Computed values

With r2SCAN0, we obtain for monoclinic C2As2F12N2Te4 [P21/c, #14] (at p = 0.5 GPa) a theoretical Eg of 3.0 eV.
Calculations on hexagonal UPdZn [P-62m, #189] with DFT (PBEsol) (remark: not the ground state) yield a theoretical Eg of 0.0 eV.
With TASK, we obtain for orthorhombic ordered Ta3W0.5Mo0.5 [Cmmm, #65] a theoretical Eg of 0.0 eV.
Calculations on orthorhombic Ag2Al [Pmmn, #59] with hybrid DFT (HSE06) yield a theoretical Eg of 0.0 eV.
With DFT (PBEsol), we obtain for IrRuRh4Ni2Al8 [Imm2] a theoretical Eg of 0.0 eV.
With evGW0@r2SCAN, we obtain for monoclinic C7H4BrNS [P21, #4] a theoretical Eg of 5.0 eV.
With DFT (r2SCAN), we obtain for Zn4S3Se [P-4m2] a theoretical Eg of 2.4 eV.
With HSE06+D3(BJ), we obtain for trigonal Hf3S2Se2Te2 [P3m1, #156] a theoretical Eg of 0.0 eV.